Calculated properties

| Formula | Space group | Case | Functional | Remark | Result |
|---|---|---|---|---|---|
| reaction Co(iPr-dad)2* → Co(CH3CH(CH3)NCHCNCH(CH3)CH3)(iPr-dad)* + H* on Si-terminated CoSi2(111) precovered with 4.0 CH3 per nm² | - | 1.49 nm² cell, iPr-dad: 1,4-diisopropyl-1,4-diazabutadiene | harmonic transition-state theory on r2SCAN+rVV10//rev-vdW-DF2 | the same calculation in rev-vdW-DF2 missed its lab check on clean surfaces' barriers; the layer rearranges into a higher form than its reference, and a lower one may exist; any barrier to entering the layer is left out; may be too fast, as any rise to the separated fragments isn't counted | log10 of the probability of reaction per impinging gas molecule at 300 °C, provided the layer does not block it -4.9 |
| AlN (0001) face with adsorbed fluorine (F/top-layer Al atomic ratio = 0.75) | - | surface Al atom (bonded to 3 N and F; 1.8 Å below the adsorbate-free surface's top heavy atom; one of 2 alike) beside intact adsorbed EtOH, coverage 1.00 per nm² | PBEsol ΔSCF on r2SCAN+rVV10 geometries | its lab check passed, but had no case like this; the slab has an unscreened polarization field; the slab's own field lowers the top's lines by roughly 0.55 eV against the substrate's; its calibration, in a metal, may not carry over; a bond of the surface opens | Al 2p3/2 BE (vs. E$_{vac}$ of the adsorbate-free surface, one-point calibration to experiment) 80.82 eV |
| B at the fcc Cu Σ27(115)[1$\bar{1}$0] symmetric tilt grain boundary | - | substituting for Cu 0.7 Å from the boundary plane, one solute atom per 1.00 nm² | DFT-r2SCAN | this method missed its lab check | solute trapping energy relative to an interstitial site in bulk Cu, negative if trapped -0.37 eV |
| reaction MoCp(CO)2(NO)* → MoCp(CO)2* + NO* on Mo(321) precovered with 10.8 H per nm² | - | 1.67 nm² cell | harmonic transition-state theory on r2SCAN+rVV10//rev-vdW-DF2 | the same calculation in rev-vdW-DF2 missed its lab check on clean surfaces' barriers; a lower path, on which other bonds change too, may exist; may be too fast, as any rise to the separated fragments isn't counted | log10 of the probability of reaction per impinging gas molecule at 300 °C, provided the layer does not block it 0.0 |
| amorphous In-Ga-Zn-O (In:Ga:Zn = 5:1:6) | - | In atom (with a share of the trapped electrons; neighbours O at 2.13, 2.27, 2.27, 2.28 and 2.37 Å; nearest metal Zn at 2.94 Å; 2.2 Å from the defect) at an O vacancy (charge 0; the missing O was bonded to 3 In; nearest metals In at 1.5 Å, In at 2.2 Å, In at 2.6 Å, In at 3.5 Å and Zn at 3.5 Å) | HSE06 ΔSCF on r2SCAN geometries | not checked against measurements; a learned potential made the glass; includes a lasting rearrangement of the glass | In 3d core-level binding energy shift relative to the In average in the defect-free film -0.15 eV |
| earliest transition state on the aqueous HO$_{2}$⁻ oxidation path of the Si-Si bond of the silicon cluster SiH$_{2}$(SiH$_{3}$)-SiH$_{3}$ | - | 4 further explicit waters, etchant at 1 mol/L, multistep oxidation; at this point: Si-O forms | B3LYP-D4/C-PCM | - | Si(central)–Si(leaving) bond length 2.339 Å; imaginary frequency magnitude 46 cm^-1 |
| zinc-blende GaP | F-43m | Pd on Ga's site, net spin 3 μB at charge 0 and 2 μB at charge -1 | DD-r2SCAN | the spin is unsure | E(0/−) - E$_{VBM}$ 0.84 eV; E$_{CBM}$ - E(0/−) 1.51 eV |
| a-Al$_{2}$O$_{3}$ on a-InGaZnO$_{4}$ | - | Ga atom (bonded to 3 O at 1.77 to 1.80 Å and 1 S at 2.28 Å; bonded to the added S; 1.0 Å into the amorphous InGaZnO4 from the interface) at an O vacancy with added S (charge +2; 1.6 Å into the amorphous InGaZnO4 from the interface) in a stack | r2SCAN ΔSCF on HSE06 geometries | atoms' shifts narrowly missed their lab check; one small model of the interface | ΔE$_{B}$(Ga 2p) referenced to the average line position inside the a-InGaZnO$_{4}$ layer without the defect 0.19 eV |
| amorphous indium gallium oxide with an atomic In:Ga ratio of 1:5 | - | O atom (neighbours Ga at 1.86 Å (which has 4 O), Ga at 1.87 Å (5 O), In at 2.05 Å (5 O); 3.35 Å from the defect) at an O vacancy (charge 0; the missing O was bonded to 1 In and 2 Ga; nearest metals Ga at 1.3 Å, Ga at 1.4 Å, In at 2.6 Å, Ga at 3.3 Å and In at 3.7 Å), 1 eV broadening, energy scale calibrated to ZnO's measured peak | r2SCAN with half a core hole | not checked against measurements; a learned potential made the glass | absolute height of the 1st of 2 peaks in the oxygen K-edge absorption spectrum 0.78 Mb; oxygen K-edge photoabsorption cross section at peak 2 of 2 1.16 Mb |
| magnesia (MgO) | - | F–Ti defect pair (F$_{\mathrm{O}}$–Ti$_{\mathrm{Mg}}$), charge 0, spin 3/2, about Cs symmetry, nucleus: Mg with 5 O at 2.03 to 2.13 Å, 2.93 Å from the atom with the most spin, mean of 2 alike | r2SCAN on HSE06 geometries | the isotropic part lacks core polarization | ²⁵Mg isotropic hyperfine coupling constant -7.83 MHz; b(²⁵Mg) = (A∥ − a)/2 -0.62 MHz |
| amorphous In-Ga-Zn-O (In:Ga:Zn = 3:2:1) | - | O atom (bonded to 2 In and 1 Ga; 3.87 Å from the defect) at interstitial H (charge +1; as a hydroxyl; nearest metals In at 2.6 Å, In at 2.6 Å, Ga at 2.6 Å, Ga at 2.7 Å and In at 3.0 Å) | LAK on r2SCAN geometries | such values missed their lab check; a learned potential made the glass | ¹⁷O C_Q 4.83 MHz |
| OH-passivated Si(111) surface with every top Si atom bonded to one OH | - | one impact of a neutral 25 eV Ar atom, incident along the normal, aimed at a point 0.1 Å from the highest Si atom, on a line that passes 0.70 Å from H 2.1 Å above the top and 0.18 Å from O 1.7 Å above the top, slab at 0 K, depths below the host's highest atom, negative above it | r2SCAN molecular dynamics | one trajectory, not a mean | substrate kinetic energy E$_{k}$ at 326.7 fs 3.37 eV |
| amorphous In-Ga oxide (In:Ga = 1:2) | - | O atom (bonded to 1 In and 2 Ga; 3.44 Å from the defect) at interstitial H (charge +1; as a hydroxyl; nearest metals Ga at 2.3 Å, Ga at 2.7 Å, In at 2.7 Å, Ga at 2.8 Å and Ga at 2.9 Å) | DFT-r2SCAN | not checked against measurements; a learned potential made the glass; includes a lasting rearrangement of the glass; without the cell's charged background, about 0.2 eV higher per unit of positive charge; with the core hole its sign may differ | O 1s binding energy shift without final-state effects, relative to the O average in the defect-free film 0.45 eV; O 1s binding energy shift in the initial-state approximation, relative to the same atom without the defect 0.01 eV |
| amorphous gallium zinc oxide with an atomic Ga:Zn ratio of 1:1 | - | 36 Zn atoms, defect-free, quenched sample 6 | DFT-r2SCAN | not checked against measurements; a learned potential made the glass | average initial-state Zn 1s binding energy shift of the 32 atoms coordinated by 4 O, relative to the average over all Zn atoms -0.02 eV; average initial-state Zn 1s binding energy shift of the 3 atoms coordinated by 5 O, relative to the average over all Zn atoms -0.06 eV |
| gas-phase dissociative ionization e⁻ + SiCl2(NHtBu) → SiCl2⁺ + NHtBu + 2 e⁻ | - | - | CCSD(T)//ωB97X-D3(BJ) | not checked against measurements | thermodynamic threshold (T = 0 K) 12.18 eV |
| vanadium disilicide (VSi$_{2}$) | P6$_{2}$22, hexagonal | unsupported (0001) film with a thickness of 1.48 nm, made, 7 atomic layers, 300 K, current along [10-10] | RPBE on rescaled r2SCAN geometries | not checked against measurements | ballistic conductance divided by width (G$_{b}$/W) 5.97 G₀/nm; ballistic conductance per unit area 0.310 ×10¹⁵ S/m²; ballistic conductance per unit area relative to bulk 0.755; conductivity normalised by its bulk value at the same constant τ 0.786; relative contribution of the majority spin channel to the total ballistic conductance 44 % |
| gas-phase formation of WH(O)F$_{3}$ and SiF(CH$_{3}$)$_{3}$ from WOF$_{4}$ and SiH(CH$_{3}$)$_{3}$ via ligand exchange | - | - | transition-state theory with Eckart tunneling on r2SCAN-D4//ωB97X-D3(BJ) | not checked against measurements | base-10 logarithm of the limiting high-pressure rate constant k$_{∞}$ in cm³ molecule⁻¹ s⁻¹ at 100 °C -23.2; base-10 logarithm of the limiting high-pressure rate constant k$_{∞}$ in cm³ molecule⁻¹ s⁻¹ at 200 °C -21.4; base-10 logarithm of the limiting high-pressure rate constant k$_{∞}$ in cm³ molecule⁻¹ s⁻¹ at 300 °C -20.3; base-10 logarithm of the limiting high-pressure rate constant k$_{∞}$ in cm³ molecule⁻¹ s⁻¹ at 400 °C -19.4 |
| parallel AbC BccB stacking of a GaSe-prototype InS layer on a ZrSe$_{2}$ layer | - | sites lettered from the bottom, anions in capitals, strained to a common lattice | optB86b-vdW | not checked against measurements | electrostatic potential difference (vacuum above minus vacuum below) -51.9 mV; wavenumber of the rigid-layer shear mode 11.6 cm^-1; interlayer breathing frequency ω$_{LB}$ in the rigid-layer model 29.0 cm^-1 |
| 3C-silicon carbide | - | substitutional Li on the Si site, charge -1, 2 unpaired electrons, no free-carrier scattering, 1e20 defects/cm³ | PBEsol (partly with r2SCAN force constants) + T-matrix and Boltzmann transport | the same calculation in r2SCAN missed its lab check on dopants that give free carriers; the defect's scattering is probably a little low; leaves out scattering by the defect's spin or reorientation; may not be converged in the phonon mesh; rough, as its electronic state depends on the k-points; sensitive to a small gap between the defect's levels | LTC at room temperature with a 20 nm boundary MFP 28.5 W/(m K); LTC at room temperature with a 100 nm boundary MFP 60.9 W/(m K); LTC at room temperature with a 1000 nm boundary MFP 108 W/(m K) |
| otherwise clean GaAs(111)A (2×2) | - | reaction C(CH3)3* → H* + CH2C(CH3)2(g) (β-hydride elimination; the group's β H atom goes to a surface As atom that is bonded to its site) at two bonded surface atoms (Ga-C(CH3)3 and bare As), 1.66 nm² cell | rev-vdW-DF2//r2SCAN+rVV10 | not checked against measurements | E$_{a}$ 2.10 eV; reverse activation energy from the adsorbed products 0.39 eV |
| one Ca atom on free-standing single-layer h-BN with an SW (55-77) defect | - | at the transition state for passing through | r2SCAN+rVV10 | the atom heals the defect | z − z$_{mid}$, with z$_{mid}$ the mid-plane of the sheet -2.17 Å; electrons lost by Ca according to Bader charge analysis 0.84 e; Hirshfeld magnetic moment of Ca 0.53 μB; total spin magnetic moment 0.0 μB; shortest Ca–N interatomic distance 2.44 Å; shortest Ca–B interatomic distance 2.49 Å |
| amorphous In-Ga-Zn oxide (In:Ga:Zn = 3:1:2) | - | In atom (bonded to 6 O; 3.86 Å from the defect) at an O vacancy holding one H (charge -1; as H on metal; the missing O was bonded to 1 In and 2 Zn; nearest metals Zn at 1.8 Å, Zn at 2.0 Å, In at 2.1 Å, In at 3.3 Å and Ga at 3.4 Å) | DFT-r2SCAN | such values missed their lab check, which had only other elements; a learned potential made the glass; it may ionize in a larger cell; metals trap two of the electrons, and in HSE06 such forms are almost never as stable as charge +1 | ¹¹⁵In nuclear quadrupole coupling constant (C_Q) -119 MHz; η$_{Q}$ 0.30 |
| tungstenite (tungsten disulphide) | P6$_{3}$/mmc, hexagonal | substitutional Ti on the W site, 2H polytype, at the measured lattice, charge 0, atom: S with 2 W at 2.39 Å and 1 Ti at 2.40 Å, 2.4 Å from the defect | DFT-r2SCAN | - | net Bader charge on S in the ground state -0.74 e |
| zinc(II) oxide (ZnO) | - | Ga–vacancy defect pair (Ga$_{\mathrm{Zn}}$–V$_{\mathrm{O}}$), net spin 0 μB at charge +3 and 1 μB at charge +2, in a metastable form at charge +3 | DD-r2SCAN | one charge is never the lowest (negative U); the pair isn't bound at some charges; such barriers missed their lab check, and real ones can be far lower | hole capture barrier E$_{b}$ (classical, CCD, initial charge state q = +2) 0.01 eV |